Computed values

According to r2SCAN+rVV10, NiAgSn2 (P-3m1, #164) has a V/N of 19.5 Å³/atom.

According to r2SCAN, Ca3Pd3Hg (Cmcm, #63) has a crystal density of 6.61 g/cm3, an energy above the convex hull of competing phases of 10 meV per atom, an E_coh of 3.40 eV atom⁻¹ and an electronic density of states at the Fermi level N(E_F) of 0.35 per eV per atom.

According to r2SCAN, a H_i center in Hf5Zr2N2 (C2/m, #12) has a H binding energy (one added atom) of 0.92 eV, a ΔV on adding one H atom of 2.4 Å3 and a H-induced change in net cell magnetic moment (one atom added) of 0.00 μ_B.

At the r2SCAN+rVV10 level, Al2GeI8 (C2/m) shows a ΔE_f of -0.62 eV atom⁻¹.

At the r2SCAN level, Bi3AsS6 (P21/m, #11) shows a V/N of 26.8 Å³/atom.

According to r2SCAN+rVV10, Y2ZnSe4 (Fd-3m, #227) has a V/N of 26.6 Å³/atom.

At the r2SCAN level, SrMg6Si2 (C2/m, #12) shows a V/N of 23.7 Å³/atom.

According to r2SCAN+rVV10, Ca2MgBi2 (Cmc21) has a V/N of 30.9 Å³/atom.

According to G0W0 from r2SCAN, Ca2SnO4 (calcium orthostannate) (Pbam, #55) has a calculated E_g,dir − E_g (G0W0, no excitonic effects) of 0.03 eV.

At the DD-r2SCANH with spin-orbit coupling level, Ag3AsS4 (Pmn21) shows a DD-r²SCANH direct–fundamental gap difference E_g,dir − E_g of 0.00 eV.

According to r2SCAN, the (001) surface of LuTiO3Br (C2/m, #12) (atoms: as cut, against: SiC) has a semilocal ionization energy of 7.08 eV and an electron affinity at the semilocal level of 3.93 eV.

According to HSE06, Ca3SO6 (R-3, #148) has a calculated smallest direct band-gap energy E_g,dir of 6.03 eV.

According to r2SCAN, Ca2Zn16Al (R3m) has a G-modulus of 52 GPa and an E of 129 GPa.

At the r2SCAN level, the (001) surface of TaNb3Se2 (C2/m, #12) shows a r2SCAN-calculated hydrogen adsorption energy ΔE_H of -0.28 eV, a r2SCAN-calculated chlorine adsorption energy ΔE_Cl of -1.50 eV and an E_ads(H) − E_ads(Cl) (r2SCAN) of 1.22 eV.

At the PBEsol level, the (001) surface of FeB-type TiSi (Pnma) shows a surface energy of 2.16 J/m^2.

At the r2SCAN level, a H_i center in UCu5In (Pnma, #62) shows a H binding energy (one added atom) of -0.03 eV, a ΔV on adding one H atom of 3.0 Å3 and a H-induced change in net cell magnetic moment (one atom added) of 0.10 μ_B.